compound & case & theory & remark & solution energy E$_{sol}$ at the lowest-energy site (per atom, referenced to triplet O$_{2}$ gas) [eV] \\
\hline
additional O atom in a-Ta$_{50}$C$_{25}$N$_{25}$ & mean over cells, without zero-point energy & RPBE on rescaled r2SCAN geometries & not checked against measurements; a most stable site has a host atom moved to another place, and a lower one may have been missed; a learned potential made the glass & -3.22 \\